Calculated properties

* Ta2MoGa in P4/mmm, no. 123, (110) slab, 9.4 Å film: PBEsol DOS within ~0.2 eV of E_F 0.721 states/eV per atom
* Nb4C2SiGe in P-6m2, no. 187, (11-20) slab, 8.0 Å film: r2SCAN+D3(BJ) DOS within ~0.2 eV of E_F 0.453 states/eV per atom
* Y2Pt6Si in C2/m, (001) surface, 11.7 Å film: HSE06 DOS within ~0.2 eV of E_F 0.316 states/eV per atom
* LaRuNAs in P4/nmm, no. 129: HSEsol DOS within ~0.2 eV of E_F 0.240 states/eV per atom
* LaZn3Al in I4mm, no. 107: PBEsol DOS within ~0.2 eV of E_F 0.440 states/eV per atom
* YNiAl3 in Pnma, no. 62, (001) slab, 5.3 Å film: HSEsol DOS within ~0.2 eV of E_F 0.437 states/eV per atom
* Ru2Co3Ni in P3m1, no. 156, (11-20) slab, 7.8 Å film: HSE06 (remark: doubtful: the cells may be in different spin or electronic states, so their differences needn't come from the stated change) DOS within ~0.2 eV of E_F 0.382 states/eV per atom, degree of spin polarisation around E_F 4.73 %
* Ni4Cu3Al in I4/mmm, no. 139: r2SCAN DOS within ~0.2 eV of E_F 0.572 states/eV per atom
* TiV6Mn2 in C2/m, (100) surface, 8.8 Å film: PBEsol DOS within ~0.2 eV of E_F 1.294 states/eV per atom
* NbTe5 in Cmcm, no. 63, two-dimensional crystal, 1 layer: rVV10 DOS within ~0.2 eV of E_F 0.477 states/eV per atom
* InBi in P-6m2, no. 187, (11-20) slab, 5.1 Å film: r2SCAN (remark: doubtful) DOS within ~0.2 eV of E_F 0.514 states/eV per atom
* Sc2Pd2Ag in P4/mbm, no. 127, (100) slab, 7.3 Å film: SOGGA (remark: doubtful) DOS within ~0.2 eV of E_F 0.941 states/eV per atom